DFT results

gas-phase reaction Zr(nPr)Cl3 → ZrHCl3 + propene; CCSD(T)//PBE0-D3(BJ) (remark: not checked against measurements); reaction enthalpy at 298 K: 129.7 kJ/mol
gaseous MoMe2, name: dimethylmolybdenum; r2SCAN-D4//ωB97X-D3(BJ) (remark: not checked against measurements); vertical ionization energy: 7.61 eV; adiabatic ionization energy: 7.53 eV; vertical electron affinity: 0.26 eV
the gas-phase insertion SiCl(CH3)3 + SiH2 → CH3SiH2SiCl(CH3)CH3; ωB97M-V//ωB97X-D3(BJ); reaction enthalpy at 298 K: -202.0 kJ/mol; Gibbs energy of reaction at 100 °C and 1 bar: -149.7 kJ/mol; Gibbs energy of reaction at 200 °C and 1 bar: -134.9 kJ/mol; Gibbs energy of reaction at 300 °C and 1 bar: -120.1 kJ/mol; Gibbs energy of reaction at 400 °C and 1 bar: -105.3 kJ/mol
3C-SiC (space group F4̄3m, No. 216), Cl interstitial defect, charge +1, no free-carrier scattering, 1e20 defects/cm³; HSE06 (partly with r2SCAN force constants) + T-matrix and Boltzmann transport (remark: the same calculation in r2SCAN missed its lab check on dopants that give free carriers; the defect's scattering is probably a little low; from a small supercell, whose images affect the defect strongly); mean phonon-defect scattering rate from the force-constant change alone (2 THz): 0.078 ns⁻¹; mean phonon-defect scattering rate from the force-constant change alone (3 THz): 0.47 ns⁻¹; mean phonon-defect scattering rate from the force-constant change alone (4 THz): 2.0 ns⁻¹; mean phonon-defect scattering rate from the force-constant change alone (6 THz): 20 ns⁻¹; mean phonon-defect scattering rate from the force-constant change alone (8 THz): 110 ns⁻¹; mean phonon-defect scattering rate from the force-constant change alone (12 THz): 84 ns⁻¹
amorphous SiO2 with 4.1 Si-CH3 per nm², C atom (in C4F5; bonded to F and 2 C) of reacted hexafluorobutadiene (split into C5H3F5 (with CH3 from the slab, with no bond to the surface) and F (on Si)), coverage 0.69 per nm²; HSE06 ΔSCF on r2SCAN+rVV10 geometries (remark: its lab check passed, but had no case like this; one small patch, and a learned potential made the glass; other products may be lower); core-level C 1s binding energy (from the vacuum level of the adsorbate-free surface, calibrated to one measured line): 293.85 eV
gaseous Zn(NH2)⁻, singlet, anion of: amidozinc; ωB97X-D3(BJ); zero-point energy: 0.604 eV
clean (110)-oriented RuAl surface, C atom (bonded to H, 2 C and Mg; one of 4 alike) of intact adsorbed MgCp2, coverage 1.00 per nm²; r2SCAN+rVV10 (remark: partly dissociated, with a bond stretched by over 18%; at best metastable, as a reacted form is lower); bond length C-H: 1.08 Å; shortest bond length C-C: 1.39 Å; longest bond length C-C: 1.43 Å; bond length C-Mg: 2.40 Å; height above the adsorbate-free surface's top heavy atom: 3.9 Å
the gas-phase dissociative ionization e⁻ + IrCl(CO)3 → Ir(CO)3⁺ + Cl + 2 e⁻; PBE0-D3(BJ)//ωB97X-D3(BJ) (remark: not checked against measurements); thermochemical threshold energy at 0 K: 11.70 eV
gas-phase dissociative ionization e⁻ + Al(acac) → Al⁺ + acac + 2 e⁻, acac: acetylacetonato; ωB97M-V//ωB97X-D3(BJ) (remark: not checked against measurements); thermochemical threshold energy at 0 K: 10.87 eV
SiCl₃N(C(CH₃)(NCH₃))(CH₃)* → Me-amd* + SiCl₃* on the Co/Si-terminated CoSi(100) surface, Me-amd: N,N'-dimethylacetamidinate; r2SCAN+rVV10//rev-vdW-DF2 (remark: the same calculation in rev-vdW-DF2 missed its lab check; a lower, chelated state may have been missed; DFT didn't follow the whole path; the slab's lower magnetic state isn't used); activation barrier from the adsorbed reactant: 0.24 eV
ZnO, Cu incorporated on the Zn sublattice complexed with N incorporated on the O sublattice, charge 0, spin 1, about C1 symmetry, nucleus: Zn with 3 O at 1.96 Å and 1 N at 2.06 Å, 3.16 Å from the atom with the most spin; HSE (remark: the isotropic part lacks core polarization); isotropic ⁶⁷Zn hyperfine coupling a: 3.96 MHz; axial ⁶⁷Zn hyperfine coupling b (A∥ = a + 2b): 4.25 MHz
amorphous Ga-Zn mixed oxide with a molar Ga-to-Zn ratio of 1:1, O atom (bonded to 2 Ga and 1 Zn; 2.88 Å from the defect) at an O vacancy holding one H (charge -1; as H on metal; the missing O was bonded to 2 Ga and 2 Zn; nearest metals Ga at 1.5 Å, Ga at 1.6 Å, Zn at 1.9 Å, Zn at 2.4 Å and Zn at 2.9 Å); r²SCAN (remark: such values missed their lab check; a learned potential made the glass; metals trap two of the electrons, and in HSE06 such forms are almost never as stable as charge +1); quadrupole coupling C_Q of ¹⁷O: 5.56 MHz; field-gradient asymmetry η: 0.58
gas-phase reaction GeMe2Cl2 → GeMeCl2 + Me; a collision-limit estimate on PBE0-D3(BJ) (remark: not checked against measurements); log10 of an upper bound on the high-pressure rate constant in s⁻¹ (200 °C): -16.7; log10 of an upper bound on the high-pressure rate constant in s⁻¹ (300 °C): -10.5; log10 of an upper bound on the high-pressure rate constant in s⁻¹ (400 °C): -6.2
gas-phase GeCl₃⁺ production via e⁻ + GeCl₃(OAc) → GeCl₃⁺ + OAc + 2e⁻; r2SCAN-D4//ωB97X-D3(BJ) (remark: not checked against measurements); thermochemical threshold energy at 0 K: 11.91 eV
boron-doped wurtzite AlN, 8.33% of cation sites, column-ordered along the c direction, stress-free, Al44B4N48 cell; r2SCAN+rVV10 (remark: this method missed its lab check); optical permittivity perpendicular to c: 4.26; optical permittivity along c: 4.45
the reactant complex of the gas-phase abstraction Mo(PhEt)2 + H → Mo(cyclo[C(CH2CH2)CHCHCHCHCH])(PhEt) + H2, doublet; PhEt: ethylbenzene; ωB97M-V//ωB97X-D3(BJ) (remark: not checked against measurements); enthalpy at 298 K relative to the separated reactants: 0.5 kJ/mol
Cl loss from SiCl₃N(C(CH₃)(NCH(CH₃)₂))(CH(CH₃)₂)* to give SiCl₂N(C(CH₃)(NCH(CH₃)₂))(CH(CH₃)₂)* + Cl* on NiSi(111) (Ni/Si-terminated); rev-vdW-DF2; Si-Cl distance in the transition state (breaking bond): 2.38 Å; magnitude of the transition state's imaginary frequency (rigid slab): 121 cm-1; net Bader charge on the adsorbate in the transition state: -1.47 e; zero-point correction to the forward barrier: 0.00 eV
gaseous Si(nBu)Cl3, name: butyltrichlorosilane; PBE0-D3(BJ)//ωB97X-D3(BJ) (remark: this method's mean absolute error is over its lab check's limit); adiabatic electron affinity: 0.38 eV
InGaZnO₄ with an amorphous structure, O atom (bonded to 1 Ga and 3 Zn; 2.48 Å from the defect) at an O vacancy holding two H (charge 0; as two H on metals; the missing O was bonded to 3 In and 1 Ga; nearest metals Ga at 1.7 Å, In at 2.1 Å, In at 2.3 Å, In at 2.6 Å and Zn at 3.4 Å); r²SCAN (remark: not checked against measurements; a learned potential made the glass; with the core hole its sign may differ); initial-state O 1s binding-energy shift (relative to its element's mean in the defect-free film): 0.22 eV; initial-state O 1s binding-energy shift (relative to the same atom without the defect): -0.23 eV
SF₆(ads) on clean Pt(111), coverage 0.94 per nm², intact; vdW-DF2 (remark: the same calculation in r2SCAN+rVV10 missed its lab check); adsorption energy (negative if bound): -0.25 eV
Cl-terminated Si(111), reaction GeH4(g) + Cl* → GeH3* + HCl(g) (exchange with a surface group; the two bonds swap partners) at a surface Si atom, 1.15 nm² cell; r2SCAN+rVV10 (remark: its k-points omit Γ, so the gap may be too wide); lowest unoccupied level of the slab (after the step, with any gaseous product gone, relative to vacuum): -4.63 eV
(110) face of bare molybdenum, ordered monolayer of the carboxylic acid C13H26O2 (R-COOH → RCOO* + ½ H2, R = dodecyl), 4.09 molecules per nm², 2 per cell; rev-vdW-DF2 (remark: a carboxylate has bent over, and binds through its carbon too); number of gauche bonds in the tails: 0 per cell; mean number of bonds to the surface: 6 per molecule; mean bond length from the molecule's O to the surface's Mo: 2.18 Å; mean bond length from the molecule's C to the surface's Mo: 2.43 Å
amorphous 1:3:2 indium-gallium-zinc oxide, O atom (bonded to 2 Ga and 1 Zn; 3.53 Å from the defect) at an O vacancy (charge +2; the missing O was bonded to 2 Ga and 1 Zn; nearest metals Ga at 2.3 Å, Zn at 2.7 Å, Ga at 3.2 Å, Ga at 3.4 Å and Zn at 3.5 Å); HSE06 on r2SCAN geometries (remark: such values missed their lab check; a learned potential made the glass); quadrupole coupling C_Q of ¹⁷O: 5.39 MHz
initially bare Ru(10-10), after adsorbing 6.5 O per nm², removal of one surface atom as Ru(g), 0.92 nm² cell; r2SCAN+rVV10 (remark: not checked against measurements; an upper bound; r2SCAN+rVV10's magnetism here may be an artefact); removal energy (at the easiest site found, with any ligands taken from the surface): 7.98 eV